First-principles data

[PET-MAD-S 1.6 (machine-learned potential)] SrLa2S2F4 (#139), +0.5% biaxial strain in the (001) plane: volume = 18.2 Å³/atom
[PET-OMat-S (machine-learned potential)] MgAg2SnS4 (P-42m): bulk modulus = 51 GPa
[DFT-HSE06] scandium tantalate (#141): formation energy = -3.16 eV/atom
[PET-OMAD-S (machine-learned potential)] L21 ScPd2In: lowest optical phonon at the zone centre (negative if imaginary) = 94.09 cm⁻¹
[DFT-PBEsol] HgZn3Te3S (#8): shear modulus (Hill average) = 20.65 GPa, Young's modulus (Hill average) = 54.58 GPa, highest zone-centre vibration of the computed cell = 265.9 cm⁻¹, energy of mixing from HgZn3S4 and HgZn3Te4 in the Cm structure = 38.19 meV/atom, Poisson's ratio (Hill average) = 0.322, longitudinal speed of sound in a polycrystal = 3.554 km/s
[DFT-HSE06] YIrAl2 (#63): volume = 19.0 Å³/atom
[SCAN+rVV10] LiH4WNS4 (#82): formation energy = -0.65 eV/atom
[DFT-HSE06] Au2SnSb (#166), -1.5% biaxial strain in the (11-20) plane (remark: without LO-TO splitting): highest zone-center phonon = 132 cm-1
[DFT-HSE06] Cd2SPo (#122): formation energy = -0.57 eV/atom
[DFT-r2SCAN] YLuV2Se8 (#82): theoretical band gap = 0.30 eV
[DFT-PBEsol] La2AuGe (#38): volume = 26.6 Å³/atom
[DFT-r2SCAN] MgZn3Se2Te2 (#5): mean distance from Zn to its 4 nearest neighbours = 2.561 Å, mean distance from Mg to its 4 nearest neighbours = 2.670 Å
[PET-MAD-S 1.6 (machine-learned potential)] Ba2Ga4Se3STe4 (Pm): transverse speed of sound in a polycrystal = 1.788 km/s, elastic Debye temperature = 185.5 K
[DFT-HSE06] Mg2Zn2Se3S (#7): theoretical band gap = 3.24 eV
[r²SCAN+SOC] Sr2IrPtCN (F222) (remark: doubtful: the cell and its end members may not have kept one structure): energy of mixing from Sr2IrPtN2 and Sr2IrPtC2 in the Pmmm structure = -52.03 meV/atom
[DFT-r2SCAN] Ti3TaN (#221): volume = 14.4 Å³/atom